{"formula": "MoZn₇", "sg": "Fm3̄m", "xc": "PBEsol, at 300 K with vibrations", "volume at 300 K with vibrations by PBEsol [Å³ per atom]": 14.30}